Computed values

Within ωB97M-V//ωB97X-D3(BJ), the gas-phase dissociation AsMe2(NHtBu)⁺ → AsMe(NHtBu)⁺ + CH3 (remark: not checked against measurements) is found to have a dissociation energy at 0 K of 1.48 eV.
A Ga atom (with a share of the trapped electrons; neighbours O at 1.86, 1.89 and 1.95 Å; nearest metal Zn at 2.71 Å; 1.67 Å from the defect) at an O vacancy (charge 0; the missing O was bonded to 2 In, 1 Ga and 1 Zn; nearest metals Zn at 1.5 Å, Ga at 1.7 Å, In at 2.2 Å, In at 2.7 Å and In at 3.2 Å) in amorphous oxide with a metal composition of In:Ga:Zn = 3:2:1 was studied in r2SCAN (remark: not checked against measurements; a learned potential made the glass; with the core hole its sign may differ), where its initial-state Ga 1s binding-energy shift (relative to its element's mean in the defect-free film) equals 0.20 eV and its initial-state Ga 1s binding-energy shift (relative to the same atom without the defect) equals 0.19 eV.
Within r²SCAN on HSE06 geometries, vanadium on the Si site in 4H-SiC (4H polytype, charge 0, spin 1/2, on the quasi-cubic site of Si, about Cs symmetry, nucleus: Si with 4 C at 1.87 to 1.90 Å, 3.13 Å from the atom with the most spin, mean of 4 alike) is found to have a net spin on the atom (in its Voronoi cell) of 0.009 electrons.
Within r2SCAN, an O atom (bonded to 3 Ga; 2.70 Å from the defect) at an O vacancy with one H 3.2 Å away (charge -1; as H on metal; the missing O was bonded to 3 Ga; the metals nearest to the vacant site are Ga at 1.6 Å, In at 1.8 Å, Ga at 2.1 Å, Ga at 3.1 Å and Ga at 3.4 Å) in a-InGaO (In:Ga = 1:5) (remark: not checked against measurements; a learned potential made the glass; metals trap two of the electrons, and in HSE06 such forms are almost never as stable as charge +1; without the cell's charged background, about 0.2 eV higher per unit of positive charge; with the core hole its sign may differ) is found to have an initial-state O 1s binding-energy shift (relative to its element's mean in the defect-free film) of 0.07 eV and an initial-state O 1s binding-energy shift (relative to the same atom without the defect) of -0.30 eV.